Computed values

r2SCAN+rVV10 gives the cubic ZnS(110)/rhombohedral Sb$_2$Te$_2$Se(0001) interface a separation work of 0.264 J/m², a shortest nearest-neighbor distance across the interface of 3.49 angstrom and an interface dipole Δ of 0.243 eV. r2SCAN+rVV10 gives the ferroelectric orthorhombic ZrO$_2$(210)/orthorhombic CsS(011) interface a separation work of 0.998 J/m², a shortest nearest-neighbor distance across the interface of 2.71 angstrom and an interface dipole Δ of 1.88 eV. r2SCAN+rVV10 gives the trigonal HfTe$_2$(0001)/cubic BaTe(100) interface (remark: this method failed a lab check: work of separation) a separation work of 0.341 J/m². r2SCAN+rVV10 with HSE06 band edges predicts that Pna21 ZnCl2(010) on I4/mmm K2HgO2(001) has a barrier height for holes going from ZnCl$_2$ to K$_2$HgO$_2$ of -4.54 eV and a barrier height for electrons going from K$_2$HgO$_2$ to ZnCl$_2$ of -2.26 eV.